| Crystal | Case | Functional | Remark | Result |
|---|---|---|---|---|
| 1T-PtSe2-monolayer-supported Nb6 cluster | lowest form found, unreacted with the surface | r2SCAN+rVV10 | this method missed its lab check; an atom lies within the surface; includes the cost of undoing the adatoms' reaction with the surface; a much lower form may have been missed; a larger cell may hold a lower, longer shape; includes a reaction with the surface; rests on an intact structure that is metastable against reacting with the surface; the flat form isn't level | cluster binding energy per atom vs. separated adatoms on the surface (positive = bound) -1.24 eV |
| clean GaSb(110) | reaction NH3(g) → NH2* + H* (dissociative adsorption; NH2 goes to the Ga atom and H to the Sb atom) at two bonded surface atoms (bare Ga and bare Sb), 1.58 nm² cell | r2SCAN+rVV10 | not checked against measurements | E_ads before reaction (negative = bound) -1.22 eV; reaction energy ΔE, separated reactants → product 0.26 eV |
| protonolysis reaction Mo(OH)2F4(g) + H2O(g) → Mo(OH)3F3(g) + HF(g) | - | ωB97X-D3(BJ) | - | distance between the newly bonded Mo and O atoms in the first product 1.85 Å; Mo-O Mayer BO (bond formed, product 1) 1.16; q_Mo (Hirshfeld, product 1) 1.07 e; H-F distance (new bond, second product) 0.93 Å; Mayer's bond order for the new hydrogen-fluorine bond in the second-listed product 0.97 |
| H-terminated Si(100)-(2×1) (one H per dimer atom) | etch step (*Si)2(*SiH)Si• + HCl(g) → (*Si)2(*SiH)SiCl + H(g) (the dangling bond taking Cl from HCl), 1.18 nm² cell | HSE06-D3(BJ)//r2SCAN+rVV10 | not checked against measurements | adsorption energy E_ads before reaction (negative = exothermic) -0.27 eV; E(separated products) − E(separated reactants) 0.28 eV; relative energy of the adsorbed product state (separated reactants = 0) 0.27 eV; desorption energy of the gas-phase product 0.00 eV |